Crystal & Space group & Functional & Result \\
\hline
Ca$_3$Zn$_4$Ga$_2$ & C2/m & r2SCAN & distance between nearest zinc atoms 2.52 Å; Zn–Ga nearest-neighbor distance 2.58 Å; Ca–Zn nearest-neighbor distance 3.08 Å \\
Na$_2$In$_2$S$_3$ & C2/m & r2SCAN & energy above hull (E$_{hull}$) 0.0 meV/atom; energy of cohesion 3.30 eV/atom; theoretical density 3.57 g/cm3 \\
Hf6PdGe2 & P-62m & r2SCAN & Pd-site V$_{zz}$ 19.5 ×10²¹ V/m²; EFG asymmetry (Pd) 0.00; absolute value of the nuclear quadrupole coupling constant of palladium 311 MHz; highest NQR transition frequency for Pd 93.2 MHz; Ge-site V$_{zz}$ 4.27 ×10²¹ V/m²; EFG asymmetry (Ge) 0.00 \\
Na$_4$ErY$_3$Se$_8$ & R$\bar{3}$m & r2SCAN+rVV10 & enthalpy of formation -1.99 eV/atom \\
Ca2Pt3Sn & R-3m & r2SCAN & unscreened Drude plasma frequency ħω_p 5.06 eV; unscreened plasma energy (minimum over polarisation directions) 4.04 eV; lowest plasmon energy ħω_pl 10.89 eV; localised surface plasmon Q factor (−ε$_1$/ε$_2$) for 633 nm light 0.66; solar absorptance α$_s$ (opaque) 34 %; visible light transmittance of a 10 nm film 32 % \\
Hf$_2$RuPt$_5$ & Pbam & r2SCAN & mean imaginary part of the interband dielectric function from 800 to 2500 nm 26 \\
K$_3$InSi$_2$O$_7$ & P6$_3$/mmc & HSE06 & computed band gap 4.98 eV \\
Y$_2$InC & R$\bar{3}$m & r2SCAN & ε$_2$^inter(3 eV) 9.9; ε$_2$^inter(5 eV) 5.6 \\
Y$_2$Cu$_2$O$_5$ & Pnma & r2SCAN & electron effective mass for density of states calculations 6.6 mₑ; electron effective density of states (Nc) at 300 K 4.3e+20 cm⁻³; energy separation to the next conduction band of the same spin 0.00 eV; m$_h$* 6.1 mₑ; hole DOS mass m$_{dh}$ 8.0 mₑ; effective density of states at the valence band edge at 300 K 5.7e+20 cm⁻³ \\
CsBiZn2Br8 & R-3 & r2SCAN+rVV10 & Cs-site V$_{zz}$ 3.61 ×10²¹ V/m²; EFG asymmetry (Cs) 0.00; absolute value of the nuclear quadrupole coupling constant of cesium 0.299 MHz; highest NQR transition frequency for Cs 0.064 MHz; Bi-site V$_{zz}$ -0.28 ×10²¹ V/m²; EFG asymmetry (Bi) 0.00 \\
Al$_2$AmCl$_8$ & P2/c & r2SCAN+rVV10 & V/N 26.8 Å^3/atom \\
VSb$_4$O$_{12}$ & P1 & r2SCAN+U & elastic stiffness C45 0.3 GPa; elastic stiffness C46 1.7 GPa; elastic stiffness C56 2.0 GPa \\
Zr$_2$Rh$_3$In & P$\bar{3}$m1 & r2SCAN & reflectance trough wavelength 670 nm; reflectance at the dip minimum 40 % \\
Mg$_5$(BO$_3$)$_3$F & Pnma & r2SCAN & average atomic basin volume of magnesium from Bader analysis 4.7 Å3; average atomic basin volume of boron from Bader analysis 1.4 Å3; average atomic basin volume of oxygen from Bader analysis 14.3 Å3; average atomic basin volume of fluorine from Bader analysis 12.5 Å3 \\
Eu2BiS4 & Pnma & r2SCAN & elastic stiffness C11 111 GPa; elastic stiffness C12 39.7 GPa; elastic stiffness C13 38.0 GPa; elastic stiffness C22 115 GPa; elastic stiffness C23 42.5 GPa; elastic stiffness C33 98.8 GPa \\
Zr3NbSb & C2/m & r2SCAN & unscreened Drude plasma frequency ħω_p 2.57 eV; unscreened plasma energy (minimum over polarisation directions) 2.03 eV; lowest plasmon energy ħω_pl 17.77 eV; solar absorptance α$_s$ (opaque) 41 %; visible light transmittance of a 10 nm film 17 %; width of the energy range where the principal components of Re ε differ in sign 0.00 eV \\
BiNiRhO$_6$ & P4$_2$nm & r2SCAN+U & energy above hull (E$_{hull}$) 55 meV/atom; theoretical density 7.51 g/cm3; spin-orbit-corrected formation energy per atom -0.929 eV/atom \\
Hg$_3$AsSe$_4$Br & P6$_3$mc & r2SCAN+rVV10 & enthalpy of formation -0.30 eV/atom \\
CdH2Cl2 & C2/m & r2SCAN+rVV10 & in-plane effective electron mass m*$_e$,∥ 0.48 mₑ; electron effective mass for density of states calculations 0.67 mₑ; electron effective density of states (Nc) at 300 K 1.4e+19 cm⁻³; energy separation between the two lowest conduction bands 2.14 eV; m$_h$* 3.8 mₑ; effective mass of holes within the layers 2.6 mₑ \\
Tl$_3$Pb$_2$SbS$_6$ & C2/m & r2SCAN+rVV10 & number of electrons in occupied 5s states per Sb atom 1.4; barycentre of the filled part of the Sb 5s band referenced to the valence band edge E$_v$ -10.45 eV; number of electrons in occupied 5p states per Sb atom 2.4; number of electrons in occupied 3p states per S atom 4.6; barycentre of the filled part of the S 3p band referenced to the valence band edge E$_v$ -2.49 eV \\
Y$_3$IrPtIn$_3$ & P$\bar{6}$ & r2SCAN & reflectance at a wavelength of 450 nm 50 %; reflectance at a wavelength of 550 nm 54 %; reflectance at a wavelength of 633 nm 56 %; reflectance at a wavelength of 650 nm 57 % \\
Sc$_3$RuZn$_8$ & P3m1 & r2SCAN & reflectance at a wavelength of 450 nm 51 %; reflectance at a wavelength of 550 nm 51 %; reflectance at a wavelength of 633 nm 54 %; reflectance at a wavelength of 650 nm 54 % \\
Ag$_2$AuZn$_3$ & Fmmm & r2SCAN & enthalpy of formation -0.08 eV/atom \\
LiYbPb & P$\bar{6}$m2 & r2SCAN & number of electrons in occupied 6p states per Pb atom 3.2; barycentre of the filled part of the Pb 6p band referenced to the Fermi energy -1.68 eV \\